Calculated properties

r²SCAN run on YRh2B2C in I4/mmm finished: ħω_p (intraband, unscreened) = 4.70 eV, minimum unscreened plasma energy over polarizations = 4.37 eV, lowest plasmon energy = 14.46 eV, solar absorptivity of the opaque material = 45 %, visible transmittance T_vis at a film thickness of 10 nm = 25 %, hyperbolic bandwidth = 0.00 eV
r²SCAN run on Y2IrSn in P2_1/m, monoclinic finished: ħω_p (intraband, unscreened) = 2.66 eV, minimum unscreened plasma energy over polarizations = 1.89 eV, lowest plasmon energy = 14.18 eV, localised surface plasmon Q factor (−ε1/ε2) for 633 nm light = 0.11, solar absorptivity of the opaque material = 46 %, visible transmittance T_vis at a film thickness of 10 nm = 33 %
r²SCAN run on Y2ScAs2 in P4/mbm, tetragonal finished: ħω_p (intraband, unscreened) = 2.19 eV, lowest plasmon energy = 16.29 eV, solar absorptivity of the opaque material = 59 %, visible transmittance T_vis at a film thickness of 10 nm = 35 %, hyperbolic bandwidth = 0.00 eV, average interband ε₂ between 800 and 2500 nm = 13
r²SCAN run on LaCoBN in P4/nmm, tetragonal finished: ħω_p (intraband, unscreened) = 2.65 eV, minimum unscreened plasma energy over polarizations = 2.56 eV, lowest plasmon energy = 12.63 eV, solar absorptivity of the opaque material = 55 %, visible transmittance T_vis at a film thickness of 10 nm = 30 %, hyperbolic bandwidth = 0.00 eV